Simulation summary

Task: estimate the DFT (r2SCAN) result for Zn2(SeO3)F2 (space group No. 62).
Answer: shear modulus G 40.5 GPa, Young modulus 104 GPa, Poisson coefficient 0.29, density 5.11 g/cm³, bulk modulus 80.3 GPa and Ranganathan–Ostoja-Starzewski anisotropy index 0.18